Calculated properties

crystal; space group; theory; result
rhombohedral AsBa2I; R-3m; r2SCAN+rVV10; "mean Bader charge (Ba) 1.35 e; mean Bader charge (As) -1.88 e; mean Bader charge (I) -0.83 e"
Y5Ru4Pd; P4/mmm; r2SCAN; "reflectance (450 nm) 40 %; reflectance (550 nm) 43 %; reflectance (633 nm) 54 %; reflectance (650 nm) 55 %"
orthorhombic Pd2RhY5; Pbam; r2SCAN; "mean Bader charge (Y) 1.47 e; mean Bader charge (Rh) -2.73 e; mean Bader charge (Pd) -2.31 e"
monoclinic AgAs2; P21/c; HSE06; theoretical band gap 0.95 eV
tetragonal LiPd5Tl2; I4/mmm; r2SCAN; "electrons per atom (filled shells, Pd 4d) 9.4; band centre from the Fermi level (filled shells, Pd 4d) -2.46 eV; electrons per atom (filled shells, Tl 6s) 1.3; band centre from the Fermi level (filled shells, Tl 6s) -7.02 eV; electrons per atom (filled shells, Tl 6p) 1.9; band centre from the Fermi level (filled shells, Tl 6p) -3.29 eV"
tetragonal CuGeNb; P4/nmm; r2SCAN; "interband ε2 (0.5 eV) 56; interband ε2 (0.75 eV) 51; interband ε2 (1 eV) 41; interband ε2 (1.25 eV) 33; interband ε2 (1.5 eV) 26; interband ε2 (2 eV) 22"
BaTiF6; R-3m; r2SCAN; "energy above hull 0.0 meV/atom; cohesive energy 5.47 eV/atom; density 4.34 g/cm³"
tetragonal Ge4HfLa2Pt3; P-4m2; r2SCAN; states at the Fermi level 0.38 per eV per atom